crystal, symmetry, system, theory, result
V2GaC, P63/mmc, "Al substituting for Ga, 1 in 8", PET-MAD-S 1.6 (machine-learned potential), substitution energy 0.03 eV
As2Ga5Sb3, "Cm, monoclinic", -, PBEsol, volume per atom 26.1 Å^3/atom